Calculated properties

With DFT-HSE06, we obtain for an O vacancy with added H and NH2 near the interface of SiO2 on Si(001) (model 2) (0.8 Å into the Si from interface 1) (remark: one site in one model; a lower structure may be missing; this method missed its lab check) an Et − Ev (+2/0), Si of 0.23 eV.

With HISS, we obtain for a vacant O site near the interface of the HfO2/SiO2 stack on the (110) face of Si (in SiO2 (amorphous), 0.8 Å away from its boundary with the upper (110) side of the Si slab, interface no. 1, site with 2-fold silicon coordination) (remark: one site in one model; the same calculation in HSE06 missed its lab check) an Et − Ev (+1/0), Si of 0.43 eV.

Calculations on interstitial H near the interface of Si3N4 on Si(001) (1.5 Å into the amorphous Si3N4 from interface 2, bonded to 1 N at charge +1, bonded to 1 Si at charge -1) with DFT-r2SCAN (remark: one site in one model; a metastable level in HSE06; the H stays a proton, with its electrons on the stack's own atoms; its depth differs with its charge; the same calculation in HSE06 missed its lab check) yield an Et − Ev (0/-1), Si of 0.50 eV.

Calculations on near-interface N_Si in the HfO2/Si(001) system (at a depth of 2.1 Å in Si, measured from interface 1 between its upper (001) face and HfO2) with DFT-HSE06 (remark: one site in one model; includes a wider rearrangement of the stack; this method missed its lab check) yield an Et − Ev (0/-1), Si of 0.71 eV.